First-principles data

originally unterminated anatase TiO2(101) in which 1.7 oxygen atoms per nm² have each been exchanged for 2 bromine, reaction O(surface) + Br2(g) → 2 Br(surface) + 1/2 O2(g), A = 1.16 nm² per surface cell / rev-vdW-DF2//r²SCAN+rVV10 (remark: not checked against measurements) / integral reaction energy at this coverage, averaged from zero coverage 0.62 eV
initially bare Cu(100), after adsorbing 1.0 O per nm², reaction 1/2 O2(g) → O(surface), 1.01 nm² cell / RPBE//r²SCAN+rVV10 (remark: r2SCAN+rVV10 missed its lab check) / integral reaction energy at this coverage, averaged from zero coverage -1.51 eV